Calculations on the orthorhombic In$_4$GeS$_3$ (100) surface (Pmmn) (film thickness 11.1 Å) with r²SCAN yield a density of states within about 0.2 eV of the Fermi energy of 0.271 states/eV per atom. With HSE, we obtain for hexagonal Sc$_3$Ru$_3$BP$_2$ (P$\bar{6}$2m) a density of states within about 0.2 eV of the Fermi energy of 0.156 states/eV per atom.